DFT results

With EAM (force field), we obtain for the (11-20) surface of Cu4Ag3 (space group #166) (4.1 Å film) a surface energy γ of 1.17 J m-2.
Calculations on a neutral Te vacancy (site 2 of 2) in Y8CGe3Te4 (space group R-3m) (32-atom cell, from the pure elements) with LDA (remark: doubtful: it includes the strain energy of another functional's geometry) yield a formation enthalpy of 4.06 eV.
Calculations on the Bi_Hf defect in HfAg2RbCsSe4 (space group #3) (1 in 4) with LDA yield a total magnetic moment per cell of 1.002 Bohr magnetons and a maximum site-projected spin moment of 0.116 Bohr magnetons.
With vdW-DF-cx, we obtain for the P_O defect (2-fold site) in lithium potassium sulphate (space group #173) (1 in 24) a total magnetic moment per cell of 1 Bohr magnetons and a maximum site-projected spin moment of 0.776 Bohr magnetons.
Calculations on Ge substituting for S (site 4 of 6) in NbS3-I (space group P-1) (1 in 24) with rVV10 yield an electronic density of states near the Fermi level (within about 0.4 eV) of 0.197 states/eV per atom.
Calculations on the (110) surface of CuAgSc4 (space group #123) (4.6 Å film) with r²SCAN+D3(BJ) yield an electronic density of states near the Fermi level (within about 0.2 eV) of 0.932 states/eV per atom and a maximum site-projected spin moment of 0.016 Bohr magnetons.
With rev-vdW-DF2, we obtain for the (110) surface of TaWCr2 (space group Fm-3m) (4.3 Å film) a vacuum work function of 4.67 eV.
Calculations on the Sb_Sn defect (site 1 of 2) in SnZrS3Se (space group #156) (1 in 6) with rev-vdW-DF2 (remark: doubtful) yield a total magnetic moment per cell of 0.103 Bohr magnetons and a maximum site-projected spin moment of 0.016 Bohr magnetons.
Calculations on BaPtZn3 (space group Cmc21) with r²SCAN+D3(BJ)-ATM yield a formation energy per atom of -0.44 eV/atom.
Calculations on the (100) surface of Al2GaIn2As5 (space group #5) (4.6 Å film) with optB88-vdW yield a computed E_g of 0.00 eV.
Calculations on ordered Ga0.5Al0.5As (space group #156) with r2SCAN yield a cell length a of 3.999 Å and a c of 19.77 Å.
Calculations on a sheet of Sn4PtS10 (space group C2/m) (1 layer) with r²SCAN+D3(BJ) yield a cleaving energy of 0.30 J m-2.
With r2SCAN, we obtain for IrCoTi2As2 (space group #115) a Debye temperature (elastic) of 408.2 K.
With HSE06, we obtain for the (10-11) surface of Cu2Sb3 (space group R-3c) (11.2 Å film) a computed E_g of 0.00 eV.
With r²SCAN+rVV10, we obtain for AlCrSe3 (space group #11) an atomic volume of 23.5 Å3/atom.
Calculations on the (100) surface of Fe2Ce2O3S2 (space group #139) (7.8 Å film) with PBEsol yield a vacuum work function of 3.43 eV.
With vdW-DF-cx, we obtain for Ga4V2Zr (space group #139) (remark: doubtful: it includes the strain energy of another functional's geometry) a formation energy per atom of -0.42 eV/atom.
Calculations on the (100) surface of PdV (space group #129) (18.3 Å film) with PBEsol yield an electronic density of states near the Fermi level (within about 0.2 eV) of 1.115 states/eV per atom.
Calculations on the (001) surface of Fe4ScSi2 (space group #136) (7.4 Å film) with HSE06 yield an electronic density of states near the Fermi level (within about 0.2 eV) of 0.367 states/eV per atom, a degree of spin polarisation around E_F of -27.04 % and a maximum site-projected spin moment of 3.030 Bohr magnetons.
Calculations on CaSc4Ni5 (space group P4/mmm) with BEEF-vdW yield an electronic density of states near the Fermi level (within about 0.2 eV) of 0.624 states/eV per atom.
With r2SCAN, we obtain for a neutral Si vacancy in TaSiC2 (space group P-4m2) (32-atom cell) an average outward breathing displacement of the defect's nearest neighbours of 0.215 Å and a maximum host-atom displacement of 0.221 Å.
With HSE06, we obtain for GaPdEr (space group #62) a magnetization M of 1.03 Bohr magnetons per atom.
With EAM (force field), we obtain for the (10-10) surface of Pt2Fe (space group #189) (6.4 Å film) a surface energy γ of 2.39 J m-2.
With HSE06, we obtain for the Sb_Hf defect in Hf2Ge (space group #140) (1 in 16) an electronic density of states near the Fermi level (within about 0.4 eV) of 0.300 states/eV per atom.
With r2SCAN, we obtain for Al4GaP4Sb (space group #5) a mass per unit volume of 3.196 g/cm^3, a nearest-neighbor distance averaged over all atoms of 2.407 Å and an avg. distance from Ga to its 4 NNs of 2.483 Å.
Calculations on the (110) surface of Cs2NaTiCl6 (space group Fm-3m) (14.6 Å film) with HSE06 yield a computed E_g of 2.25 eV.
Calculations on the Sb_Ge defect in NiZr4Ge (space group #97) (1 in 4) with r²SCAN+SOC yield an electronic density of states near the Fermi level (within about 0.4 eV) of 1.062 states/eV per atom.
With rVV10, we obtain for a two-dimensional crystal of MoCu2Se4 (space group #121) (4 layers) an E_vac − E_CBM of 4.48 eV.
Calculations on the P_O defect (next to 3 Ca and 3 Mg) in MgCa2O3 (space group #164) (1 in 12) with r²SCAN+rVV10 yield a total magnetic moment per cell of 1 Bohr magnetons and a maximum site-projected spin moment of 0.433 Bohr magnetons.
Calculations on Ni3CuSr2Sb4 (space group #21) with LDA yield an electronic density of states near the Fermi level (within about 0.4 eV) of 0.493 states/eV per atom.
With r2SCAN, we obtain for the (11-20) surface of Al3PtRu4Ti2 (space group #160) (6.4 Å film) a vacuum work function of 4.67 eV.
Calculations on Rh5NbZr6 (space group #12) with PBEsol yield an electronic density of states near the Fermi level (within about 0.4 eV) of 0.758 states/eV per atom.